First-principles data

BaCuLuSe3 in Cmcm was studied in DFT (r2SCAN), where its formation energy equals -1.80 eV/atom.
Within DFT (r2SCAN), Bi11InPd6 in Pmm2 is found to have a formation energy of -0.22 eV/atom.
Within r2SCAN+rVV10, GdH6LiRb2 in Fm-3m is found to have a magnetization M of 0.00 μB/atom.
The (001) surface of KCuZrSe3 in Cmcm was studied in DFT (r2SCAN), where its surface formation energy equals 0.40 J/m^2.